DFT results

Q: What does MACE-MPA-0 (machine-learned potential) give for NbNiAs (P-62m)?
A: The VRH shear modulus G is 64.43 GPa, the Hill-averaged Young's modulus is 175.0 GPa, the elastic constant C11 is 284.6 GPa, the elastic constant C12 is 162.7 GPa, the elastic constant C13 is 176.3 GPa and the elastic constant C33 is 250.9 GPa.

Task: estimate the LDA result for GaBP2 (P-4m2, #115).
Answer: VRH shear modulus G 88.50 GPa, Hill-averaged Young's modulus 213.8 GPa, elastic constant C11 245.8 GPa, elastic constant C12 35.53 GPa and elastic constant C13 74.90 GPa

Task: estimate the SevenNet-l3i5 (machine-learned potential) result for Ta3Ge2Si4 (C222, #21).
Answer: VRH shear modulus G 79.14 GPa, Hill-averaged Young's modulus 203.5 GPa, Poisson's ratio (Voigt–Reuss–Hill average) 0.286, longitudinal acoustic velocity (polycrystalline average) 5.237 km s⁻¹, transverse wave speed cT in a polycrystalline solid 2.868 km s⁻¹ and Debye characteristic temperature from elastic data 383.1 K

Q: What does rigid-ion Morse (force field) give for Sr2SiO4 (I4/mmm, #139)?
A: The VRH shear modulus G is 54.21 GPa, the Hill-averaged Young's modulus is 143.1 GPa, the elastic constant C11 is 162.1 GPa, the elastic constant C12 is 103.5 GPa, the elastic constant C13 is 116.3 GPa and the elastic constant C33 is 210.8 GPa.

Task: estimate the MACE-MPA-0 (machine-learned potential) result for Cd2Si2PSbAs2 (C2, #5).
Answer: VRH shear modulus G 22.39 GPa, Hill-averaged Young's modulus 59.67 GPa, highest Γ-point phonon frequency of the simulation cell 402.9 cm^-1, Cd2Si2PAs3–Cd2Si2PSb3 mixing energy (C2 endmembers as reference) 4.387 meV per atom, Poisson's ratio (Voigt–Reuss–Hill average) 0.332 and longitudinal acoustic velocity (polycrystalline average) 4.315 km s⁻¹

Q: What does PET-OMat-S (machine-learned potential) give for NbRu3Al2 (Cmmm)?
A: The VRH shear modulus G is 104.1 GPa, the Hill-averaged Young's modulus is 268.4 GPa, the Poisson's ratio (Voigt–Reuss–Hill average) is 0.289, the longitudinal acoustic velocity (polycrystalline average) is 6.385 km s⁻¹, the transverse wave speed cT in a polycrystalline solid is 3.475 km s⁻¹ and the Debye characteristic temperature from elastic data is 473.8 K.

Q: What does SevenNet-l3i5+D3(BJ) (machine-learned potential) give for CsRbHgO2 (I4mm, #107)?
A: The VRH shear modulus G is 9.98 GPa, the Hill-averaged Young's modulus is 26.32 GPa, the elastic constant C11 is 29.93 GPa, the elastic constant C12 is 13.77 GPa, the elastic constant C13 is 20.06 GPa and the elastic constant C33 is 71.03 GPa.

Q: What does MACE-MPA-0 (machine-learned potential) give for MoNbRuCu (P2/m, #10)?
A: The VRH shear modulus G is 60.16 GPa, the Hill-averaged Young's modulus is 165.8 GPa, the Poisson's ratio (Voigt–Reuss–Hill average) is 0.378, the longitudinal acoustic velocity (polycrystalline average) is 5.596 km s⁻¹, the transverse wave speed cT in a polycrystalline solid is 2.479 km s⁻¹ and the Debye characteristic temperature from elastic data is 337.8 K.